Simulation summary

With r2SCAN+rVV10, we obtain for SnSe7 (space group C2) a formation energy of -0.05 eV per atom.